Within optB88-vdW, GaSb2 in #205 is found to have a minimum optical phonon frequency ω_min at the Γ point (imaginary modes negative) of 44.26 cm-1.
RbLaIrO4 in #107 (ε_biax = +2% in the (100) plane) was studied in LDA, where its calculated band gap equals 0.0 eV.
In experiments on unstrained GaAs (zincblende, F-43m), the band gap is 1.4 eV. zinc-blende GaAs in F-43m (+3% uniaxial strain along [110]) was studied in PBEsol0, where its calculated E_g^dir equals 1.255 eV.
Within PBE+U, CaCo3Ge4O12 in #5 is found to have a cell volume per atom of 12 Å3/atom.